Within LDA, AgGa3Pd2Sr3Zn3 (Cm) (remark: doubtful: it includes the strain energy of another functional's geometry) is found to have an E_form of -0.4 eV per atom. Within r2SCAN+D3(BJ)-ATM, BeTe4Zn3 (P-4m2) (ε_biax = +1.2% in the (100) plane) is found to have a mean electronic dielectric constant ε∞ of 7.599 and an orientationally averaged refractive index in the long-wavelength limit of 2.757. Within PBEsol+SOC, AuCu3I4 (P-43m) (remark: doubtful: it includes the strain energy of another functional's geometry) is found to have an E_form of -0.2 eV per atom. Within PBEsol, CdKLiO2 (P3m1) is found to have a volume per atom of 14 A^3/atom.